Simulation summary

r²SCAN predicts that tetragonal IrZrLa₂As₂O₂ (P4̄m2) has a shear modulus of 42.8 GPa, a Young's modulus of 112 GPa, a Poisson ratio of 0.30, a density of 7.89 g/cm³, a hydrostatic bulk modulus of 91.9 GPa and a universal anisotropy index of 0.27.
r²SCAN gives cubic YHO (F-43m) an energy above hull of 0.0 meV/atom, a cohesive energy of 5.60 eV/atom and a density of 4.79 g/cm³.
r²SCAN gives tetragonal ZnBaSbF (P4/nmm) a reflectance (450 nm) of 47 %, a reflectance (550 nm) of 35 %, a reflectance (633 nm) of 32 % and a reflectance (650 nm) of 31 %.
r²SCAN predicts that ZrSbSe (Immm) has a sunlight absorbed by an opaque piece of 52 %, a daylight through a 10 nm film of 29 %, a width of hyperbolic range of 0.39 eV and a mean interband ε2 from 800 to 2500 nm of 15.
r2SCAN+U gives triclinic CrMn₃O₆ (P1) a bulk over shear modulus of 2.31, a longitudinal sound speed of 7.67 km/s, a transverse sound speed of 4.02 km/s, a mean sound speed of 4.50 km/s, a Debye temperature of 618 K and a minimum lattice thermal conductivity of 1.9 W/(m K).
r²SCAN gives tetragonal Zn₂ScLa (P4/mmm) an elastic constant (C11) of 76.3 GPa, an elastic constant (C12) of 56.8 GPa, an elastic constant (C13) of 48.3 GPa, an elastic constant (C33) of 104 GPa, an elastic constant (C44) of 36.0 GPa and an elastic constant (C66) of 57.1 GPa.
r²SCAN gives orthorhombic PtRhNiCr (Pmmm) an electrons per atom (filled shells, Cr 3d) of 4.9, a band centre from the Fermi level (filled shells, Cr 3d) of -2.36 eV, an electrons per atom (filled shells, Ni 3d) of 8.7, a band centre from the Fermi level (filled shells, Ni 3d) of -2.15 eV, an electrons per atom (filled shells, Rh 4d) of 8.3 and a band centre from the Fermi level (filled shells, Rh 4d) of -2.90 eV.
r2SCAN + spin-orbit coupling gives Al2SiS (I-42d) a valence spin splitting of 3 meV and a conduction spin splitting of 0.00 meV.
r²SCAN predicts that NbCo4Pt (F-43m) has a magnetisation of 1.02 T and a spin polarisation at Fermi level of -68 %.
r²SCAN predicts that RuSi (C2/m) has an interband ε2 (0.5 eV) of 17, an interband ε2 (0.75 eV) of 18, an interband ε2 (1 eV) of 22, an interband ε2 (1.25 eV) of 19, an interband ε2 (1.5 eV) of 19 and an interband ε2 (2 eV) of 13.
r²SCAN predicts that Sc2CrZrS6 (R3) has a log moment slope with log volume of 0.15 and a hydrostatic bulk modulus of 85.6 GPa.
r²SCAN gives rhombohedral Na₂PtB₂O₆ (R3̄) an electron density of states mass of 5.4 m_e, an effective density of conduction states at 300 K of 3.1e+20 per cm³, a distance to the next conduction band of 0.55 eV, a hole mass of 2.9 m_e, a hole density of states mass of 9.0 m_e and an effective density of valence states at 300 K of 6.8e+20 per cm³.
r²SCAN predicts that tetragonal Pt₃MgLa₂Ge₄ (P4̄m2) has a mean interband ε2 from 800 to 2500 nm of 23.
GW (G0W0 from r2SCAN) gives BaP3 (C2/m) a calculated band gap of 1.31 eV.
r²SCAN gives tetragonal Co₂TmB₂C (I4/mmm) a resistivity times mean free path along worst axis of 23.2 ×10⁻¹⁶ Ω m².
r2SCAN+rVV10 gives C3H9Cl2N5 (P-1) a distance to the next valence band of 0.04 eV.